According to LDA, ZnSnSbBi (R3m) has a compression modulus of 46 GPa.